rev-vdW-DF2 gives CH2NH2 adsorbed at the Ni-terminated (100) face of δ-Ni2Si, with axes b < a < c (remark: this method missed its lab check) a formation energy (against CH4(g), NH3(g) and H2(g)) of 0.43 eV.
r2SCAN on r2SCAN+rVV10 geometries gives an O atom (in a molecule with no bond to the surface; bonded to C; accepting 2 H bonds from O) of intact adsorbed 2,2,6,6-tetramethyl-3,5-heptanedione (enol) on α-cristobalite SiO2(101) slab with single (Q3) silanols at a coverage of 4.9 nm⁻² (coverage 0.61 per nm²) a Bader charge of O (ground state) of -1.20 e, a Bader charge of O (with the core hole, counting its charge) of -0.72 e and an adsorbate's gain of Bader electrons with the core hole (which overstates the charge transfer) of 0.07.
r2SCAN meta-GGA gives the Hf-Hf pair (Hf_In–Hf_In) in monoclinic InGaZnO4 (P2/m, #10) (Ga and Zn ordered in rows, charge +2, on the In site with 6 O at 2.17 to 2.23 Å) a Bader charge of O (mean over 2 atoms 1.3 Å from the defect's centre) of -1.32 e, a Bader charge of O (mean over 2 atoms 2.6 Å from the defect's centre) of -1.33 e, a Bader charge of O (mean over 2 atoms 2.8 Å from the defect's centre) of -1.31 e, a Bader charge of Zn (mean over 2 atoms 3.1 Å from the defect's centre) of 1.34 e, a Bader charge of O (mean over 2 atoms 3.1 Å from the defect's centre) of -1.31 e and a Bader charge of O (mean over 2 atoms 3.4 Å from the defect's centre) of -1.31 e.
r2SCAN meta-GGA gives the Si-H pair (Si_In–H_i) in bixbyite In2O3 (charge +2, on the In site with 6 O at 2.13 to 2.23 Å, atom: In with 6 O at 2.08 to 2.57 Å, 3.8 Å from the defect) a Bader charge of In (ground state) of 1.91 e and a change in the Bader charge of In (from the perfect crystal) of -0.02 e.
G0W0 from r2SCAN + r2SCAN relaxation energies gives Zr on Hf's site in monoclinic HfO2 (P21/c) (remark: less sure for a partly filled d or f shell; the host's gap may be too narrow; not converged with the cell's size; not checked against measurements) a transition level above valence band (0/-1) of 5.90 eV.
r2SCAN+rVV10 predicts that hydroxylated β-Ga2O3(010) (terminal OH: 5.8 nm⁻², bridging OH: 5.8 nm⁻²) after 11.6 OH → F substitutions per nm² (1.37 nm² cell) (remark: a rebuilt layer, which a real surface needn't reach; from a provisional projection) has a mean F-Ga ICOHP (added F bonded to 2 Ga) of -4.79 eV and a mean F-Ga bond order ICOBI (added F bonded to 2 Ga) of 0.40.
transition-state theory on ωB97M-V//r2SCAN+rVV10 predicts that the reaction Mo(CO)6 → Mo(CO)5* + CO at a full inhibitor layer of pyridine (bound by pyridine → pyridine*; 0.9 per nm²) on amorphous Al2O3 with 7.2 OH per nm² (1.11 nm² cell, gas at 10 Pa) (remark: not checked against measurements; one patch of a glass that a learned potential made; the slab has a lower form; with estimated vibrations) has a Arrhenius activation energy of the reaction from the adsorbed state (250 °C) of 1.18 eV, a log10 of the rate constant of the reaction from the adsorbed state in s⁻¹ (250 °C) of 0.9, a log10 of the reverse rate constant in s⁻¹ (250 °C) of 6.3 and a log10 of the reaction probability per collision (250 °C) of -7.5.
rev-vdW-DF2 predicts that CO2 adsorbed on Al-terminated θ-CuAl2(001) has a zero-point energy change on adsorption of 0 eV, a net Bader charge on the adsorbate of -1.83 e, a work function change on adsorption (one adsorbate per 1.46 nm²) of 0.13 eV and a highest harmonic wavenumber of the adsorbate of 1273 cm-1.
r2SCAN-D4/SMD//B3LYP-D4 predicts that the aqueous cleavage of the Ge-F bond of [GeF5-F]²⁻ by OH⁻ (3 further explicit waters, etchant at 1 mol/L, dissociative path) (remark: this method missed its lab check; continuum solvation is poor at so high a charge; rough, as its top isn't a saddle) has a Gibbs energy barrier at 25 °C (largest rise from the reactants or any minimum reached first) of 137.2 kJ/mol and a log10 of the Eyring rate per bond in s⁻¹ (25 °C, 1 mol/L of etchant) of -11.2.
r2SCAN with HSE06 band edges predicts that a Mo-on-Ga substitution (Mo_Ga) in wurtzite GaN (P63mc, #186) (remark: less sure for a partly filled d or f shell; an unsure finite-size correction; the host's gap may be too narrow) has a transition level above valence band (+3/+2) of 1.02 eV and a transition level below conduction band (+3/+2) of 2.20 eV.
HSE06 on r2SCAN geometries predicts that interstitial H at the (110) antiphase boundary in cubic SiC (F-43m, #216) (after sliding sideways from the ideal structure, charge +1) (remark: not checked against measurements) has a segregation energy (on the lowest site in the fault, negative if bound) of -0.760 eV.
r2SCAN+rVV10 predicts that a freestanding (100)-oriented monoclinic ZrO2 (P21/c) thin film with a thickness of 6 cation layers (with 1 × (O replaced by 2 Cl) on each face per 28 Å² cell) (remark: not checked against measurements) has a surface stress along the cell's 5.23 Å edge (positive if tensile) of -1.34 N/m, a surface stress perpendicular to the cell's 5.23 Å edge (positive if tensile) of -0.86 N/m and a magnitude of the shear surface stress along the cell's 5.23 Å edge of 0.01 N/m.
PBEsol with a finer k-mesh on r2SCAN+rVV10 geometries predicts that a wurtzite Al0.75Sc0.25N(0001) film sandwiched between two Ni(111) electrodes under short-circuit boundary conditions (8 cation planes thick, ordered alloy with zigzag chains of the rarer cation, fcc Ni strained to fit the film, abrupt single-domain model) (remark: the same calculation in r2SCAN+rVV10 missed its lab check; includes any change in the interface's bonding) has a change in the electron barrier on polarization switching (pointing away from the electrode minus toward it) of -0.28 eV.
r2SCAN ΔSCF predicts that a B interstitial defect (B_i) in diamond cubic Si (charge -1, atom: Si with 4 Si at 2.30 to 2.33 Å, bonded to the defect's own Si) (remark: such values missed their lab check; one k-point can split like atoms by about 0.3 eV; the frozen core may make Si's shifts 10 to 20% too large) has a core-level Si 2p binding-energy shift (relative to the perfect crystal) of -0.78 eV, an initial-state part of the Si 2p shift (relative to the perfect crystal) of -0.62 eV and a final-state (screening) part of the Si 2p shift (relative to the perfect crystal) of -0.16 eV.
ωB97M-V//ωB97X-D3(BJ) gives gaseous GeClI (name: chloroiodogermylene) a vertical ionization energy of 9.51 eV.
transition-state theory on optB88-vdW//r2SCAN+rVV10 gives the reaction O-[C3H9Si]* + MoO2Cl2 → O-MoOCl2(O[C3H9Si])* at a full inhibitor layer of (dimethylamino)trimethylsilane (bound by SiMe3(NMe2) + H* → SiC3H9* + C2H7N; 2.7 per nm²) on a-MoO3 with 4.1 OH/nm² (Mo native oxide model) (1.46 nm² cell, gas at 10 Pa) (remark: not checked against measurements; from a constrained structure, not a true saddle; one patch of a glass that a learned potential made; the product can fall back, so it assumes a further step that takes 1 s; with estimated vibrations) a log10 of the net rate per site in s⁻¹, ignoring competing reactions (250 °C) of -10.7, a log10 of the net rate per site in s⁻¹, ignoring competing reactions (400 °C) of -11.5 and a log10 of the net rate per site in s⁻¹, ignoring competing reactions (550 °C) of -12.0.